First-principles data

At the LDA level, a neutral V_Ge center (site 9 of 11) in Ge15Sn [Amm2, no. 38] (supercell of 32 atoms, under tin-rich conditions) (remark: doubtful: it includes the strain energy of another functional's geometry) shows a defect formation energy of 2.55 eV.
According to HSE06, YCrO4 (yttrium chromate(V)) [I4_1/amd, no. 141] has a largest spin moment on one atom of 0.992 μB.
At the r2SCAN+D3(BJ) level, a 2D form of Pt2SSe3 [P2_1/m, no. 11] (1-layer-thick film) shows a cleavage energy of 0.43 J/m².
At the r²SCAN level, the (11-20) surface plane of GaGeN2Ti4 [P-6m2, no. 187] (6.0 Å thick) shows a computed band gap of 0.00 eV.
At the PBEsol level, a sheet of NbCoTe2 [Cmce] (1 layer) shows a density of states within about 0.2 eV of the Fermi level of 0.782 states/eV per atom.
According to PBEsol, a Si_In center (site 2 of 2) in GaIn2N4Sc [R3m, no. 160] (substitution level 1/8) (remark: doubtful) has a substitution energy of -0.45 eV.
At the AM05 level, Al5In3N8 [Cm, no. 8] shows a computed widest gap near the Fermi level of 1.684 eV and a computed gap between filled and empty levels of 1.684 eV.
According to PET-OMAD-S (machine-learned potential), P2ScZr [P4/mmm, no. 123] has an elastic constant C44 of 42.57 GPa, a Poisson's ratio (Hill average) of 0.265, a longitudinal speed of sound in a polycrystal of 6.792 km/s, a transverse speed of sound in a polycrystal of 3.839 km/s and an elastic Debye temperature of 485.9 K.
At the PBEsol level, the (001) surface of Rh2In9 [P21/c] (14.5 Å film) shows a density of states within about 0.2 eV of the Fermi level of 0.381 states/eV per atom.
According to r²SCAN, the (101) surface plane of CuHfTi [P4/mmm, no. 123] (11.7 Å thick) has a mean distance to the nearest neighbour of 2.715 Å, a distance between the film's outermost nuclei of 10.54 Å and a shortest distance between two atoms of 2.625 Å.
At the mBEEF level, the (311) surface plane of Ag (silver) [Fm-3m, no. 225] (9.8 Å thick) (remark: doubtful: it includes the strain energy of another functional's geometry) shows a surface energy of 0.79 J/m². When Ag (Fm-3m) is measured, the mean surface energy is 1.14 J/m².
At the r2SCAN+SOC level, BaIrGa6 [P4/mmm] shows a density of states within about 0.4 eV of the Fermi level of 0.379 states/eV per atom.
According to HSE06, the (010) surface plane of Cd4HgSeTe4 [Cm, no. 8] (6.8 Å thick) has an ionization potential of 5.69 eV.
At the r²SCAN level, La2N2O3Sc2 [Cm, no. 8] shows an energy of mixing from La4N2O3 and Sc4N2O3 in the C2/m structure of 116.1 meV/atom.
According to r²SCAN, Ga5Al3N7P [P3m1] has a lattice constant a of 3.227 Å and a lattice constant c of 21.35 Å.
According to HISS, BeSeTe3Zn3 [Cm, no. 8] has a mean electron mass of 0.21 electron masses.